Q: What does HISS give for GeTe2 in P-3m1?
A: The N(E) within ~0.2 eV of E_F is 0.447 states/eV per atom and the mean Fermi velocity ⟨v_F⟩ is 11.96 10⁵ m/s.

Task: estimate the MS-PBEl result for tetragonal Ni2PdVGe2 in P4mm (at 15 gigapascals).
Answer: N(E) within ~0.2 eV of E_F 0.722 states/eV per atom

Task: estimate the LDA result for hexagonal KTe in P6_3/mmc.
Answer: theoretical band gap 0.52 eV

Q: What does MACE-MPA-0 (machine-learned potential) give for orthorhombic Nb2Zr2CO3 in Cmmm (remark: doubtful: it relaxed to a cell whose proportions differ from the given one's by over 8%)?
A: The B_0 is 209 GPa.

Q: What does vdW-DF-cx give for monoclinic In3PAsSb in Cm?
A: The theoretical band gap is 0.00 eV.

Task: estimate the r2SCAN result for monoclinic In4N2PAs in Pm.
Answer: mean atomic volume 20.9 Å³/atom

Q: What does r2SCAN give for CsSiTe3 in P-1 (remark: doubtful)?
A: The hole eff. mass (directional harmonic avg.) is 0.999 m_e.

Q: What does r2SCAN give for trigonal Cd2SeS in P3m1 ((1+1) SL) (remark: doubtful: two programs disagree under PBEsol)?
A: The in-plane (⊥ c) lattice thermal conductivity at room temperature is 9.063 W/m·K.

Task: estimate the GAM result for rhombohedral AuRb2Cl in R-3m.
Answer: mean atomic volume 41.3 Å³/atom

Task: estimate the SevenNet-l3i5 (machine-learned potential) result for tetragonal Co2YSiSb in I4mm.
Answer: polycrystalline shear modulus in the Voigt-Reuss-Hill approximation 45.36 GPa, VRH Young's modulus 120.7 GPa, C11 176.4 GPa, C12 83.52 GPa, C13 95.57 GPa and C33 163.3 GPa

Task: estimate the DD-RSH-CAM result for tetragonal AlMg2NaTe4 in I-42m (at 1.5 gigapascals).
Answer: theoretical lowest direct band-gap energy E_dir 3.456 eV

Q: What does PBEsol give for wolframite-type TaGaO4 (-0.5% uniaxial deformation along [100])?
A: The static relative permittivity is 22.5.

Q: What does PBEsol give for Hf4GeC2S in P-6m2?
A: The lowest zone-center optical phonon frequency (negative if imaginary) is 69.70 cm^-1, the e-ph resistivity at room temperature (I ∥ ab) is 27.76 μΩ·cm, the 300 K lattice-scattering resistivity along c is 47.25 μΩ·cm, the EPC constant λ is 0.523 and the electronic mean free path at room temperature is 6.136 nm.

Q: What does PBEsol give for monoclinic Al2Ga2N3P in Cm?
A: The mean atomic volume is 13.0 Å³/atom.

Task: estimate the r2SCAN result for orthorhombic PtPd2TcO6 in Cmmm (remark: without LO-TO splitting).
Answer: highest phonon wavenumber at q = 0 (without LO–TO splitting) 656 cm^-1

Q: What does PET-OMat-S (machine-learned potential) give for cubic SnCoFe2 in F-43m?
A: The B_0 is 143 GPa.